Simulation summary

| compound | space group | system | method | result |
|---|---|---|---|---|
| BaSrO4 | C2/m | (2,2) superlattice | SevenNet-0 (machine-learned potential) | ΔEf -1.9 eV atom⁻¹ |
| Mn2Fe2Pt2CoNi | Pc | (2,2) superlattice | PBEsol | mean Ni–neighbor distance (12 nearest neighbors) 2.600 Å; mean Co–neighbor distance (12 nearest neighbors) 2.600 Å |
| InGaAl2P4 | Pm | (3,3) superlattice | PBEsol | conduction-band effective mass 0.37 m_e |
| VTeSe | - | 2D form, 180°-twisted bilayer, Se-on-V stacking | PBE+D3(BJ) | calculated energy band gap 0.0 eV |
| Ni4SiGe3 | Pm | - | PET-OMat-S (machine-learned potential) | atomic volume 13 Å³ per atom |
| zirconium disulfide (ZrS2) | - | 2D form, two stacked monolayers, same orientation, sulfur above deeper-lying sulfur | LDA+SOC | calculated energy band gap 0.8 eV |
| Pd2GeSi | Pmc2_1 | - | PBE | ΔEf -0.5 eV atom⁻¹ |
| germanium diselenide (GeSe2) | - | 2D form, two monolayers in the same orientation, selenium above selenium | r2SCAN+D3(BJ) | valence band maximum below the vacuum level 5.9 eV |